Computed values

We ran SevenNet-0 (machine-learned potential) on monoclinic HfZrO₄ (P2₁/c) and found that its total energy with respect to the P-4m2 structure is -17.61 meV/atom.
We ran LDA on M'-YTaO₄ (P2/c) (remark: doubtful: it includes the strain energy of another functional's geometry) and found that its total energy with respect to the P-4m2 structure is -190.7 meV/atom.
When monoclinic ScTaO₄ (C2/c) is calculated with SCAN (remark: doubtful: it includes the strain energy of another functional's geometry), the total energy with respect to the P-4m2 structure is -106.3 meV/atom.
We ran PET-OMAD-S (machine-learned potential) on tetragonal HfZrSe₄ (I4₁/a) and found that its total energy with respect to the P-4m2 structure is -18.74 meV/atom.
When monoclinic AlTaO₄ (C2/c) is calculated with GGA-PBE (remark: doubtful: it includes the strain energy of another functional's geometry), the total energy with respect to the P-4m2 structure is -135.0 meV/atom.
When CdZnTe2 (R3m) is calculated with PET-MAD-S 1.6 (machine-learned potential), the total energy with respect to the P-4m2 structure is 10.24 meV/atom.
When rhombohedral MgZnO₂ (R-3m) is calculated with r²SCAN (remark: doubtful: it includes the strain energy of another functional's geometry), the total energy with respect to the P-4m2 structure is -29.63 meV/atom.
When HfTiO4 (I41/a) is calculated with RPBE (remark: doubtful: it includes the strain energy of another functional's geometry), the total energy with respect to the P-4m2 structure is -114.2 meV/atom.